Calculated properties

crystal	symmetry	system	measured	functional	remark	surface energy [J/m2]
GaAl4AsSb4	Imm2	(010) surface, 10.7 Å film	-	r2SCAN+rVV10	-	0.79
LaRh4Ge2	P42/mnm	(100) surface, 11.6 Å film	-	r2SCAN+SOC	doubtful: it includes the strain energy of another functional's geometry	1.76
(110) ThRhSb surface	#216	d_slab = 7.0 Å	-	MACE-MPA-0 (machine-learned potential)	-	1.06
(001) TiV surface	#129	d_slab = 12.9 Å	-	MEAM (force field)	-	2.88
(100) SrScSn surface	#129	d_slab = 9.5 Å	-	PET-OMAD-S (machine-learned potential)	-	0.81
CoGe2	C2/m	(100) surface, 3.6 Å film	-	HISS	doubtful: it includes the strain energy of another functional's geometry	1.25
(110) Ti4IrCu surface	#123	d_slab = 8.5 Å	-	SevenNet-l3i5 (machine-learned potential)	-	1.51
(11-20) LuTeH surface	#187	d_slab = 3.9 Å	-	r2SCAN+D3(BJ)-ATM+SOC	-	0.63
(11-20) Ti2GeN surface	#166	d_slab = 9.0 Å	-	DFT-r2SCAN	-	1.84
(001) rhenium ditelluride surface	#205	d_slab = 13.1 Å	-	PET-OMat-S (machine-learned potential)	-	0.41
(110) AgBSe2 surface	#122	d_slab = 4.0 Å	-	TM	doubtful: it includes the strain energy of another functional's geometry	0.23
(0001) CmCl3 surface	#176	d_slab = 8.2 Å	-	DFT-HSE06	doubtful: it includes the strain energy of another functional's geometry	0.28
(100) NaLiZnO2 surface	#12	d_slab = 15.8 Å	-	DFT-PBEsol	-	0.48
(100) BaSiTe3 surface	#2	d_slab = 16.9 Å	-	DFT-HSE06	doubtful: it includes the strain energy of another functional's geometry	0.08
(0001) PtNi2Cu3 surface	#166	d_slab = 6.3 Å	-	r2SCAN+rVV10	-	1.81
(100) melilite-type Be2Y2SiO7 surface	-	d_slab = 3.6 Å	-	SevenNet-0 (machine-learned potential)	-	1.13
(110) Mn2Ag2AsS6 surface	#12	d_slab = 10.1 Å	-	DFT-PBEsol	not the ground state	0.44
(11-20) MnCo3 surface	#187	d_slab = 7.3 Å	-	MEAM (force field)	-	1.90
(001) CaNiIn2 surface	#63	d_slab = 3.8 Å	-	r2SCAN+rVV10	doubtful: it includes the strain energy of another functional's geometry	1.31
(11-20) BaPd2Au surface	#166	d_slab = 11.6 Å	-	LDA (VWN)	doubtful: it includes the strain energy of another functional's geometry	1.13
Ru5Ir	P-62m	(10-10) surface, 4.0 Å film	-	DFT-r2SCAN	-	3.33
(110) MgPtAs surface	#216	d_slab = 8.6 Å	-	DFT-PBEsol	-	0.96
(010) alumina surface	#15	d_slab = 11.5 Å	Al2O3 (phase not stated): mean surface energy = 0.905 J/m² (face)	PET-MAD-S 1.6+D3(BJ) (machine-learned potential)	-	1.98
(11-20) Co2PdNi surface	#187	d_slab = 7.7 Å	-	SevenNet-0 (machine-learned potential)	-	1.82
MgRh4Zn3	R-3m	(11-20) surface, 10.6 Å film	-	N12	doubtful: it includes the strain energy of another functional's geometry	1.83
(110) HfNH surface	#216	d_slab = 8.7 Å	-	DFT-r2SCAN	-	1.64
(001) Mg2Pd3Zn4 surface	#12	d_slab = 15.0 Å	-	vdW-DF-cx	doubtful: it includes the strain energy of another functional's geometry	1.91
(110) Sc3HfCu2 surface	#99	d_slab = 9.0 Å	-	SevenNet-l3i5 (machine-learned potential)	-	0.98
(11-20) SrAu3 surface	#166	d_slab = 11.7 Å	-	TM	doubtful: it includes the strain energy of another functional's geometry	0.98
WCo4Al	P-3m1	(10-10) surface, 8.0 Å film	-	EAM (force field)	-	2.05
(010) Hf2Co4Ga3 surface	#12	d_slab = 4.3 Å	-	DFT-PBEsol	-	1.72
(10-11) La4InGa2 surface	#166	d_slab = 8.9 Å	-	DFT-PBEsol	-	0.91